Computed values

We ran r2SCAN on Ti4VBi2 [I4/mcm, No. 140] and found that its elastic stiffness coefficient c33 is 137.3 GPa, its elastic stiffness coefficient c44 is 34.27 GPa, its Voigt-Reuss-Hill Poisson ratio ν_VRH is 0.247, its polycrystalline longitudinal sound velocity is 4.100 km/s, its polycrystalline shear wave velocity is 2.377 km/s and its θD^el is 286.9 K.